{"compound": "bare (111)-oriented iridium surface", "system": "ordered monolayer of the thiol C12H23F3S (R-SH → RS* + ½ H2, R = 12,12,12-trifluorododecyl), areal density 3.93 nm⁻², 1-molecule supercell", "method": "BEEF-vdW on rev-vdW-DF2 geometries", "remark": "not checked against measurements; a thicker slab probably binds a little more strongly", "ΔE_rxn per molecule (vs uncoated surface + gas, negative if favourable) [eV]": -2.22}